Simulation summary

| crystal | symmetry | functional | lowest optical phonon frequency at Γ (imaginary shown as negative) [cm⁻¹] |
|---|---|---|---|
| ZrNb$_3$C$_2$P$_2$ | P3m1 | DFT-PBEsol | 125.7 |